crystal; symmetry; system; theory; remark; result
delafossite copper tantalum nitride; -; -; LDA+U; -; calculated min. direct gap 1.177 eV
monoclinic RuRhCo₂; Cm; +1% biaxial strain in the (010) plane; PBE; -; volume 12.6 A^3/atom
tetragonal Al₃Sn; I4/mmm; -; PBEsol; -; volume 19.1 A^3/atom
hexagonal indium bismuthide (InBi); P6₃/mmc; -; LDA; doubtful: it includes the strain energy of another functional's geometry; total-energy difference E − E_F4̄3m 15.82 meV/atom
orthorhombic TiMoN₂; Pmm2; -; MACE-MPA-0 (machine-learned potential); -; "Voigt–Reuss–Hill shear modulus 147.7 GPa; Young's modulus (Voigt–Reuss–Hill average) 391.9 GPa; Poisson's ratio νH in the Hill approximation 0.327; longitudinal wave speed cL in a polycrystal 8.890 km s⁻¹; transverse wave speed cT in a polycrystalline solid 4.510 km s⁻¹; elastic-constant Debye temperature TD 702.7 K"
rhombohedral Ga₄In₃Sb₇; R3m; -; PET-OMat-S (machine-learned potential); -; volume 32.8 A^3/atom
In2GaAlS6; R3; -; MACE-MPA-0 (machine-learned potential); -; wavenumber of the lowest-lying optical phonon at the Brillouin zone centre (negative if imaginary) 67.85 cm⁻¹
trigonal TiCrAlC; P3̄m1; +1% biaxial strain in the (0001) plane; WC; -; "average DOS within approximately ±0.2 eV of the Fermi level 0.460 states/eV per atom; E(ε) − E(0) 2.567 meV/atom; mean in-plane normal stress in the tension-positive convention 3.404 GPa"